At the rev-vdW-DF2 level, Ni(dmap)2 adsorbed on Al-terminated Ni2Al3(10-11) (dmap: 1-dimethylamino-2-propoxide) (remark: this method missed its lab check on binding energies) shows a harmonic free energy of adsorption at 10 Pa (200 °C) of -3.90 eV, a harmonic free energy of adsorption at 10 Pa (300 °C) of -3.60 eV and a harmonic free energy of adsorption at 10 Pa (400 °C) of -3.30 eV.